Calculations on a (10$\bar{1}$0)-oriented surface of SiC (P6$_{3}$/mmc, #194) (7.5 Å film) with DFT-PBE yield a ⟨d$_{NN}$⟩ of 1.997 angstrom, a film thickness t from the outermost nuclear positions of 6.431 angstrom and a separation of the closest pair of atoms of 1.972 angstrom.